Computed values

Compound; Space group; Case; Functional; Remark; Result
Cu2InGaSe4; I-42m; -; HSEsol; -; calculated electronic band gap 0.87 eV
HgMg₅O₆; Amm2; -; r2SCAN meta-GGA; -; formation energy from the elements -2.43 eV/atom
Rh₂LaSiAs; I4mm; -; PET-OMAD-S (machine-learned potential); -; "C44 79.42 GPa; polycrystalline Poisson's ratio ν (Hill average) 0.277; isotropic aggregate V_P 5.175 km s⁻¹; speed of sound (shear waves, polycrystal) 2.875 km s⁻¹; Debye temperature (elastic) 367.1 K"
Cr₇Ge; Pm3̄; -; optB86b-vdW; -; average volume per atom 11.6 Å³/atom
FePtNi₂; P4/mmm; -; EAM (force field); -; average volume per atom 11.6 Å³/atom
Ge₂TiF₈; C2/m; -; rVV10; -; calculated electronic band gap 2.59 eV
BaCuInSn; R3m; on the lattice of BaPdInSn; GGA-PBEsol; -; "ab-plane ρ × λ 22.75 10⁻¹⁶ Ω m²; ρλ along the c-axis 49.24 10⁻¹⁶ Ω m²"
PbCd₃Te₄; Pmm2; on the lattice of Cd3HgTe4; r2SCAN meta-GGA; -; calculated minimum direct energy gap 1.882 eV
ScCoSi; P4/nmm; -; GGA-PBEsol; -; average volume per atom 14.8 Å³/atom
Cu6GaGe; P-6m2; -; SevenNet-0 (machine-learned potential); -; "G_Hill 17.06 GPa; E_VRH 48.73 GPa; C11 134.5 GPa; C12 95.80 GPa; C13 100.8 GPa; C33 161.1 GPa"
Cu₃Ba₂S₅; Cmmm; +3% biaxial strain in the (001) plane; GGA-PBEsol; -; lowest ω_opt(Γ) (< 0 if imaginary) 37.34 cm⁻¹
Mg3ZnSi2O8; Cm; +3% uniaxial strain along [001], other dimensions held; GGA-PBEsol; without LO-TO splitting; top zone-centre optical mode 812 cm⁻¹
1T-HfS₂; P3̄m1; +1.5% biaxial strain in the (0001) plane; r²SCAN+D3(BJ); -; "lowest ω_opt(Γ) (< 0 if imaginary) 154.6 cm⁻¹; lattice thermal conductivity at 300 K, averaged over x, y and z 12.11 W/mK; phonon thermal conductivity perpendicular to the c-axis at 300 K 16.88 W/mK; lattice thermal conductivity in the c direction at 300 K 2.571 W/mK; direction-averaged lattice contribution to the thermal conductivity at 300 K with every element isotopically pure 12.19 W/mK"
Rh₃Hf₂Sc; P4/mmm; -; AM05; -; electronic DOS in a window of about ±0.2 eV centered on the Fermi energy 0.744 states/eV per atom
CsAg2Cl3; Immm; -; DFT-LDA; -; average volume per atom 25.5 Å³/atom
Ba₄P₂ClBr; P2/m; -; GAM; doubtful; conduction-band effective mass 0.54 m_e